| compound | system | functional | remark | result |
|---|---|---|---|---|
| isolated neutral Ar–Mo atom pair | lowest electronic state found, relative to the separate atoms | scalar-relativistic LDA | not checked against measurements | energy relative to the separated atoms at R = 2 Å 2.182 eV; energy relative to the separated atoms at R = 2.2 Å 1.077 eV; energy relative to the separated atoms at R = 2.4 Å 0.448 eV; energy relative to the separated atoms at R = 2.6 Å 0.160 eV; energy relative to the separated atoms at R = 2.8 Å 0.028 eV; energy relative to the separated atoms at R = 3 Å -0.031 eV |
| bare TiN(100) slab | MoF6 adsorbed on a full inhibitor layer of aniline (bound by aniline → C6H6N* + ½ H2; 4.5 per nm²), less one molecule per cell,, 1.78 nm² cell, gas at 10 Pa | transition-state theory on optB88-vdW//r2SCAN+rVV10 | not checked against measurements; it binds more strongly between the inhibitors; the adsorbed precursor is ionized, so this holds only at about one per cell; with estimated vibrations | common logarithm of the fraction of sites occupied by the intact molecule at equilibrium at 400 °C, disregarding reactions -2.1 |